Formula & Symmetry & Method & ΔH$_f$ [eV/atom] & experiment \\
\hline
TiMoS$_4$ & #187 & PBE+D3(BJ) & -1.12 & - \\
ordered PdGe$_{0.5}$Si$_{0.5}$ & #123 & DFT-PBEsol & -0.36 & - \\
NiSi2 & Fm-3m & DFT (r2SCAN) & -0.34 & formation enthalpy = -86.5 kJ/mol (298 K) \\
Sc$_2$YAl$_3$N$_6$ & #12 & PET-OMat-S (machine-learned potential) & -1.30 & - \\